tetragonal rutile SnO2, pair made of substitutional N on the O site and substitutional N on the O site (N_O–N_O), charge +2, spin 1, about C1 symmetry, nucleus: Sn with 4 O at 1.94 to 2.08 Å and 2 N at 2.12 to 2.41 Å, 2.12 Å from the atom with the most spin
functional: DD-PBE0 on HSE06 geometries
remark: the isotropic part lacks core polarization
¹¹⁹Sn isotropic hyperfine parameter: -124 MHz
anisotropic ¹¹⁹Sn hyperfine coupling constant b (A∥ = a + 2b): -24.8 MHz